Calculations on the Oᵢ–Ti_Hf complex in baddeleyite-type HfO₂ (charge +1, spin 1/2, about C1 symmetry, nucleus: Hf with 8 O at 2.04 to 2.75 Å, 2.75 Å from the atom with the most spin) with DD-PBE0 on HSE06 geometries (remark: the isotropic part lacks core polarization) yield an isotropic ¹⁷⁷Hf hyperfine coupling a of 3.57 MHz and an axial ¹⁷⁷Hf hyperfine coupling b (A∥ = a + 2b) of 1.59 MHz.